First-principles data

Crystal, Space group, System, Functional, Remark, Formation energy [eV]
orthorhombic RuCo3Cu2, Amm2, "neutral vacancy on the copper sublattice (next to 6 Co and 6 Cu), 36-atom supercell, referenced to the pure elements", DFT-PBEsol, -, 1.51
monoclinic YAg4Al8, C2/m, "neutral vacancy on the aluminum sublattice (12-fold site), 26-atom supercell, referenced to the pure elements", DFT-PBEsol, -, 0.16
trigonal Hf5ZrC4N2, P3m1, "neutral carbon-on-nitrogen antisite (site 1 of 2), 48-atom supercell, referenced to the pure elements", hybrid DFT (HSE06), doubtful: it includes the strain energy of another functional's geometry, 1.60
tetragonal In4GaP4As, I-4m2, "neutral vacancy on the indium sublattice (next to 2 As and 2 P), 30-atom supercell, referenced to the pure elements", hybrid DFT (HSE06), doubtful: it includes the strain energy of another functional's geometry, 3.49
orthorhombic Nb12MoAl3, Pmmm, "neutral vacancy on the niobium sublattice (site 1 of 5), 32-atom supercell, referenced to the pure elements", r²SCAN+D3(BJ)-ATM, -, 3.36
tetragonal BaMg2Au2, I4/mmm, "neutral vacancy on the magnesium sublattice, 25-atom supercell, referenced to the pure elements", DFT (r2SCAN), -, 1.10
tetragonal Ca2Ga7Ge, P-4m2, "neutral vacancy on the gallium sublattice (site 2 of 5), 30-atom supercell, referenced to the pure elements", DFT-PBEsol, doubtful, 0.51
Zr5Pb3O, P63/mcm, "neutral Pb vacancy, 36-atom cell, from the pure elements", WC, doubtful: it includes the strain energy of another functional's geometry, 2.84